Calculated properties

initially bare rutile GeO2(110), after replacing 3.7 O per nm² by S, 1.07 nm² cell; r²SCAN+rVV10 (remark: a rebuilt layer, which a real surface needn't reach; from a provisional projection; sensitive to the slab's thickness); pre-modification mean ICOHP of the back bonds to O that survive, at surface Ge that becomes bonded to 1 added S -6.27 eV; final-state average ICOHP of the unbroken back bonds to O of surface Ge atoms having 1 added S neighbours -5.73 eV
Si2CN4 (space group Aea2), Pt on Si's site, with chemical potentials relative to the elements of 0 eV for Pt and -2.98 eV for Si; r²SCAN with HSE06 band edges (remark: the host itself is unstable; the chemical potentials are unsure; an unsure finite-size correction; not checked against measurements); formation energy in the -3 charge state with the Fermi level at the valence band maximum 15.42 eV; formation energy in the -4 charge state with the Fermi level at the valence band maximum 20.81 eV
initially bare Si0.5Ge0.5(100), with buckled dimers (p(2×2)), after adsorbing 9.8 Cl per nm², removal of one surface atom as GeCl4(g), 1.23 nm² cell; RPBE//r²SCAN+rVV10 (remark: not checked against measurements; a rebuilt layer, which a real surface needn't reach; an upper bound; one random arrangement of the alloy); E_rem, lowest value among the sites found, any ligands sourced from the surface 1.29 eV
aqueous HF-assisted H₂O₂ oxidation of the Si-H bond of SiH₂(GeH₃)-H, a cluster model for SiGe, 3 further explicit waters, etchant at 1 mol/L, its parts already together, an alternative to the lowest path found, one-step oxidation; PBE0-D3(BJ)/SMD//B3LYP-D4 (remark: this method missed its lab check); effective activation Gibbs energy at 25 °C (maximum rise above the lowest preceding minimum, reactants included) 138.7 kJ/mol
amorphous Nb2O5, one Kr atom, at one cell's lowest site, centred 2.71 Å from the nearest atom of the undisturbed glass, closest contact Kr to O 2.90 Å; r²SCAN+rVV10 (remark: not checked against measurements; a learned potential made the glass); solution energy E_sol (gas-phase reference, negative = bound) 0.30 eV; ΔZPE of dissolution 0.02 eV
cubic SrTiO₃ (Pm-3m) doped with Hf on 3.7% of the Ti sites (6.2×10²⁰ cm⁻³), periodic array of neutral dopants, at the undoped r2SCAN lattice, no spin-orbit coupling; TASK on r²SCAN geometries (remark: the same calculation in HSE06 missed its lab check; forms that distort the whole host were lower); calculated doped-minus-undoped band gap difference using the host-like band edges 0.035 eV
atomic oxygen (one atom) on freestanding 1L 1H-WSe₂ with one vacancy in the top Se sublayer, where it lands from below; HSE06-D3(BJ) on r²SCAN+rVV10 geometries; calculated Γ-point band gap (80-atom sheet supercell) 1.66 eV
RuTi (space group Pm-3m), Hf migration by the vacancy mechanism, on Ti's site, paired with a vacancy of Ti; DFT-r2SCAN; Q_B(Hf, TS) from Bader charge analysis 1.49 e; local magnetic moment on Hf in the transition state 0 μ_B; defect relaxation volume in the saddle-point configuration 3.6 Å³; shortest Hf–Ru separation in the transition-state geometry 2.45 Å
amorphous In-Ga-Zn oxide (In:Ga:Zn = 1:4:1), Ga atom (bonded to 4 O; 3.81 Å from the defect) at an O vacancy holding one H (charge -1; as H on metal; the missing O was bonded to 1 In and 2 Ga; nearest metals Ga at 1.8 Å, Ga at 2.0 Å, In at 2.5 Å, Zn at 3.3 Å and Ga at 3.4 Å); LAK on r²SCAN geometries (remark: such values missed their lab check; a learned potential made the glass; it may ionize in a larger cell; metals trap two of the electrons, and in HSE06 such forms are almost never as stable as charge +1); C_Q(⁷¹Ga) 12.8 MHz
Ni(Me-amd)2 adsorbed on Al/Ni-terminated NiAl(110) precovered with 11.0 H per nm², 1.64 nm² cell, Me-amd: N,N'-dimethylacetamidinate; r²SCAN+rVV10//rev-vdW-DF2 (remark: the same calculation in rev-vdW-DF2 missed its lab check on clean surfaces); chemisorption or physisorption energy (negative if bound) -3.42 eV; change in E_ads with respect to the pristine surface (positive = less strongly bound) 0.03 eV
ligand redistribution BBr₃(g) + TiCl₄(g) → BBr₂Cl(g) + TiBrCl₃(g); PBE0-D3(BJ)//ωB97X-D3(BJ) (remark: not checked against measurements); enthalpy change at 298 K from the separated reactants to the singlet activated complex of step 1 of 2 28.5 kJ/mol
freestanding Hf₀.₅Zr₀.₅O₂ membrane with (111) faces and 6 cation layers, derived from the monoclinic P21/c polymorph, Hf and Zr in alternate planes, bare, doped with 1 La for Hf and 1 interstitial H per 49 Å² cell, dopants in the second cation layer; one-shot HSE06 on r²SCAN+rVV10 orbitals and geometries (remark: the same calculation in r2SCAN+rVV10 missed its lab check); seg. energy w.r.t. mid-film (negative means favorable) -1.074 eV per La